DFT results

DFT-HSE06 predicts that the (100) surface plane of tetragonal BaIrSnGe in No. 129 (t_film = 4.2 Å) has a calculated band gap of 0.00 eV.
DFT (LDA) gives Sr2Pd4As3 in I-4m2 a density of states within about 0.4 eV of the Fermi level of 0.439 states/eV per atom.
HISS gives orthorhombic FePd2Ni5 in No. 55 (remark: doubtful: the cells may be in different spin or electronic states, so their differences needn't come from the stated change) a density of states within about 0.4 eV of the Fermi level of 0.249 states/eV per atom, a spin polarisation near the Fermi level of -27.01 % and a largest spin moment on one atom of 3.413 μB.
DFT-r2SCAN predicts that Pb substituting for In (next to 2 As and 2 P) in In2Ga5P6As in P1 (1 in 4) has a calculated widest gap near the Fermi level of 0.749 eV and a calculated gap between filled and empty levels of 0.000 eV.
DFT-r2SCAN predicts that the (110) surface plane of tetragonal Mg4Ag5Bi in No. 123 (t_film = 4.8 Å) has a surface energy of 0.72 J/m2.
DFT-HSE06 gives tetragonal Ba2SrMgO in No. 123 a density of states within about 0.4 eV of the Fermi level of 0.658 states/eV per atom.
DFT (LDA) gives the (10-10) surface plane of hexagonal CsMo3S3 in No. 176 (t_film = 8.0 Å) (remark: doubtful: it includes the strain energy of another functional's geometry) a surface energy of 0.21 J/m2.
SG4 predicts that the point defect Bi_Cd in perovskite CdSnO3 (on 1 of 8 sublattice sites) (remark: doubtful) has a substitution energy of 0.40 eV.
PET-MAD-S 1.6 (machine-learned potential) predicts that Si substituting for Ge in Pd6Ge2As in P31m (1 in 12) has a substitution energy of -0.44 eV.
DFT-HSE06 gives the neutral point defect V_Ir in tetragonal Ir2Zn2B in No. 127 (supercell size: 40 atoms, reference: pure elements) (remark: doubtful: it includes the strain energy of another functional's geometry) a formation energy of 1.63 eV.
optB86b-vdW predicts that the (11-20) surface plane of trigonal PdCo2NiGe2 in No. 156 (t_film = 8.0 Å) has a work function of 4.94 eV.
DFT-r2SCAN gives Li substituting for Na (next to 4 As, 5 Na and 3 Tl) in Na2TlAs in P21/m (1 in 24) a substitution energy of -0.16 eV.